Simulation summary

formula, space group, case, functional, remark, result
bixbyite In₂O₃, -, complex of a Sn-on-In substitution and a Zn-on-In substitution, DFT-HSE06, the host may rearrange around Zn_In(+1), E_b (energy cost of separating the pair) for Fermi level at the host's own trapped hole's level -0.33 eV
HfZrO4, Pc, "Ti on Hf's site next to interstitial H, an ordered alloy", DFT-r2SCAN, -, E_b (energy cost of separating the pair) for Ti_{Hf}⁺¹ + Hᵢ⁺¹ -> (Ti_{Hf}-Hᵢ)⁺² 0.10 eV; E_b (energy cost of separating the pair) for Ti_{Hf}⁰ + Hᵢ⁺¹ -> (Ti_{Hf}-Hᵢ)⁺¹ 0.15 eV; E_b (energy cost of separating the pair) for Ti_{Hf}⁻¹ + Hᵢ⁺¹ -> (Ti_{Hf}-Hᵢ)⁰ 0.49 eV; E_b (energy cost of separating the pair) for Ti_{Hf}⁻¹ + Hᵢ⁻¹ -> (Ti_{Hf}-Hᵢ)⁻² 0.02 eV; E_b (energy cost of separating the pair) for Ti_{Hf}⁻² + Hᵢ⁻¹ -> (Ti_{Hf}-Hᵢ)⁻³ -0.04 eV
diamond cubic Si, Fd3̄m, complex of substitutional C and a Cu interstitial defect, DFT-HSE06, -, E_b (energy cost of separating the pair) for C_{Si}⁰ + Cuᵢ⁺¹ -> (C_{Si}-Cuᵢ)⁺¹ -0.07 eV
m-HfO₂, -, complex of a N-on-O substitution and a vacant O site, PBE0, -, E_b (energy cost of separating the pair) for N_{O}⁺² + Vac_{O}⁺² -> (N_{O}-Vac_{O})⁺⁴ -0.40 eV; E_b (energy cost of separating the pair) for N_{O}⁺¹ + Vac_{O}⁺² -> (N_{O}-Vac_{O})⁺³ 0.19 eV; E_b (energy cost of separating the pair) for N_{O}⁻¹ + Vac_{O}⁺² -> (N_{O}-Vac_{O})⁺¹ 0.96 eV; E_b (energy cost of separating the pair) for N_{O}⁻¹ + Vac_{O}⁺¹ -> (N_{O}-Vac_{O})⁰ 0.55 eV; E_b (energy cost of separating the pair) for N_{O}⁻¹ + Vac_{O}⁰ -> (N_{O}-Vac_{O})⁻¹ 0.14 eV; E_b (energy cost of separating the pair) for N_{O}⁻¹ + Vac_{O}⁻¹ -> (N_{O}-Vac_{O})⁻² -0.13 eV
diamond-cubic Ge, Fd-3m, Si on Ge's site next to a vacancy of Ge, DFT-HSE06, -, E_b (energy cost of separating the pair) for E_F at the VBM -0.21 eV; E_b (energy cost of separating the pair) for E_F at midgap -0.26 eV; E_b (energy cost of separating the pair) for E_F at the CBM -0.27 eV; E_b (energy cost of separating the pair) for neutral defects -0.21 eV
quartz (SiO₂), P3₂21, complex of an As-on-Si substitution and a Hf-on-Si substitution, DFT-HSE06, -, E_b (energy cost of separating the pair) for E_F at the VBM 0.21 eV; E_b (energy cost of separating the pair) for E_F at midgap 0.21 eV; E_b (energy cost of separating the pair) for neutral defects 0.33 eV
monoclinic ZrO2, P21/c, F on O's site next to Y on Zr's site, DFT-HSE06, -, E_b (energy cost of separating the pair) for E_F at midgap 0.44 eV; E_b (energy cost of separating the pair) for E_F at the CBM 0.33 eV; E_b (energy cost of separating the pair) for neutral defects 5.03 eV
wurtzite GaN, P63mc, B on Ga's site next to O on N's site, DFT-HSE06, -, E_b (energy cost of separating the pair) for E_F at the VBM 0.48 eV; E_b (energy cost of separating the pair) for E_F at midgap 0.53 eV; E_b (energy cost of separating the pair) for E_F at the CBM 0.53 eV; E_b (energy cost of separating the pair) for neutral defects 0.53 eV
alpha-Al₂O₃, R3̄c, complex of a C-on-Al substitution and a Hf-on-Al substitution, DFT-HSE06, C_Al–Hf_Al(0) has rearranged away from the named sites, E_b (energy cost of separating the pair) for neutral defects 3.73 eV
α-quartz GeO₂, -, complex of a P-on-Ge substitution and a vacant Ge site, DFT-r2SCAN, P_Ge–v_Ge can rearrange into a lower defect; v_Ge can rearrange into a lower defect, E_b (energy cost of separating the pair) for P_{Ge}⁺¹ + Vac_{Ge}⁻² -> (P_{Ge}-Vac_{Ge})⁻¹ 2.02 eV
sinoite (Si₂N₂O), -, complex of a C-on-N substitution and a H interstitial defect, DFT-HSE06, C_N–H_i(-2) is lower with its parts further apart, E_b (energy cost of separating the pair) for E_F at the CBM -0.61 eV
2H-WSe2, P63/mmc, N on Se's site next to Re on W's site, DFT-r2SCAN, the donor level of Re_W is probably too deep, E_b (energy cost of separating the pair) for N_{Se}⁻¹ + Re_{W}⁺¹ -> (N_{Se}-Re_{W})⁰ 0.32 eV